First-principles data

Compound & Space group & Functional & Te 5p electron count per atom (filled states) & Occupied Te 5p band centre relative to the VBM [eV] \\
\hline
orthorhombic yttrium oxytelluride & Fddd & DFT (r2SCAN) & 4.7 & -1.75 \\